Computed values

Compound  Space group  System  Theory  Remark  Result
hexagonal Pt₆HfGe₆  P6/mmm  on the lattice of HfCo6Ge6  HSE06 hybrid DFT  -  calculated band gap 0.00 eV
NiCu3InBi  P3m1  -  DFT-LDA  doubtful: it includes the strain energy of another functional's geometry  formation energy 0.25 eV per atom
ZrV2Se6  P-31m  -  PBEsol+SOC  -  density of states within about 0.2 eV of the Fermi level 0.598 states/eV per atom; largest spin moment on one atom 1.161 μB; largest orbital moment on one atom, in size 0.020 μB
RuIn3  P42/mnm  -  r2SCAN meta-GGA  -  formation energy -0.24 eV per atom
Hf4Se5S3  Pm  Pm order with 33% unlike pairs  DFT-LDA  doubtful: it includes the strain energy of another functional's geometry  energy relative to the Pm order with 54% unlike pairs -2.566 meV/atom
monoclinic CdSnMg₂Se₄  C2/m  -  MS1  -  mean electron effective mass 0.27 electron masses
tetragonal MgLa₂BaS₅  I4/mcm  +1% uniaxial strain along [110]  HSE06 hybrid DFT  -  calculated band gap 2.32 eV
tetragonal Ni₂RuAgC  P4/mmm  on the lattice of MgRuNi2C  HSE06 hybrid DFT  doubtful  net magnetic moment 0.24 μB per atom
tetragonal IrRhSrGe₂  I4̄m2  -  vdW-DF-cx  -  density of states within about 0.2 eV of the Fermi level 0.283 states/eV per atom
trigonal NbZr₂Hf₂S₁₀  P3m1  at 2 GPa  r2SCAN+D3(BJ)  -  volume 20.8 Å³ per atom
monoclinic Sr₄PbO₅  C2/m  -  PBEsol+D3  doubtful: it includes the strain energy of another functional's geometry  formation energy -2.70 eV per atom
trigonal YGeTaO₆  P3̄1m  -  HSE06 hybrid DFT  -  energy relative to the P-31c order 17.55 meV/atom
monoclinic BiSeI (bismuth selenide iodide)  P2₁/m  -1% biaxial strain in the (100) plane  mBEEF  -  hole mass (harmonic mean over directions) 2.014 m_e
CaSiN2  P4/nmm  -  AM05  doubtful: the gap is so narrow that the bands may be inverted  hole mass (harmonic mean over directions) 0.805 m_e
hexagonal PdSe (palladium monoselenide)  P6₃/mmc  -  rVV10  -  formation energy -0.24 eV per atom
tetragonal AlCs₂H₄F  P4/mmm  -  GGA-PBEsol  -  onset of strong absorption (10 per μm) 4.191 eV; reflectance at 589 nm 8.926 %; refractive index at 589 nm 1.852; extinction coefficient at 589 nm 0.000; refractive index at 193 nm 2.005; extinction coefficient at 193 nm 0.748
trigonal ordered Hg₀.₂₅Cd₀.₇₅Se₀.₅Te₀.₅  P3m1  -  MS0  -  volume 31.8 Å³ per atom
tetragonal Pt₄S  P4̄2₁c  -  SCAN  -  density of states within about 0.2 eV of the Fermi level 0.434 states/eV per atom
monoclinic C₆Cl₄S₆Ru₂  C2/m  at 2 GPa  r2SCAN+rVV10+SOC  -  volume 23.0 Å³ per atom
monoclinic C₈H₁₈As₂O₄  C2/m  at 4 GPa  r2SCAN+D3(BJ)  -  mean electron effective mass 2.66 electron masses
TaMoRuCo4Rh  Amm2  -3% uniaxial strain along [100]  r2SCAN meta-GGA  -  lattice constant a 4.053 Å; lattice constant b 5.300 Å; lattice constant c 9.107 Å; density 12.17 g/cm³; mean distance to the nearest neighbour 2.503 Å; shortest distance from Mo to its first shell of neighbours 2.525 Å
VAl2  I4/mmm  -  DFT-LDA  not the ground state  net magnetic moment 0.00 μB per atom
tetragonal PdVTa  P4mm  at 4.5 GPa  SG4  -  density of states within about 0.2 eV of the Fermi level 0.891 states/eV per atom
rhombohedral Cd₃SnSeTe₃  R3m  -  SCAN+rVV10  doubtful: it includes the strain energy of another functional's geometry  formation energy -0.34 eV per atom